Simulation summary

compound  case  functional  remark  F–W bond length [Å]  r(F_ads–In_surf) [Å]  height relative to the topmost heavy atom of the surface before adsorption [Å]
hydroxylated bixbyite In2O3(111), with 3.4 bridging OH per nm²  F atom (in F5W; bonded to W, and to In of the surface; one of 2 alike) of the adsorbed product of the step O-H* + WF6 → O-WF5* + HF, coverage 0.56 per nm²  r2SCAN+rVV10  the product may have lower forms  1.92  2.33  0.8